Calculated properties

## AgCd2AlS4 (I-42m)
at 0 K, r²SCAN+rVV10 results
largest clamped Pockels coefficient r: 2.86 pm/V
largest clamped n³r: 35.3 pm/V
largest clamped n³r over the permittivity along the field: 4.20 pm/V